DFT results

Task: estimate the HSE06 result for a (100)-oriented surface of AlInN2 [Pna21] (8.6 Å slab).
Answer: surface energy per unit area 1.8 J/m²

Q: What does HSE06 give for a (110)-oriented surface of AuY2Mg [P4/mmm] (7.8 Å slab) (remark: doubtful: it includes the strain energy of another functional's geometry)?
A: The surface energy per unit area is 1.1 J/m².

Q: What does SG4 give for the (110) surface of NH4At [P-43m] (12.3 Å film) (remark: doubtful: it includes the strain energy of another functional's geometry)?
A: The surface energy per unit area is 0.1 J/m².

Q: What does SCAN+rVV10 give for a (101)-oriented surface of Ag2BeI4 [I-42m] (16.7 Å slab) (remark: doubtful: it includes the strain energy of another functional's geometry)?
A: The surface energy per unit area is 0.2 J/m².